Computed values

gas-phase dissociative attachment (e + Fe(CO)3(OH2) → H2O + Fe(CO)3⁻) / B2GP-PLYP-D3(BJ)//ωB97X-D3(BJ) (remark: not checked against measurements; spin-contaminated; a ground state's spin is unsure) / thermochemical threshold at 0 K -1.18 eV
gas-phase dissociative electron attachment e⁻ + AlH(NEt2) → AlH⁻ + NEt2 / CCSD(T)//ωB97X-D3(BJ) (remark: not checked against measurements) / thermochemical threshold at 0 K 2.25 eV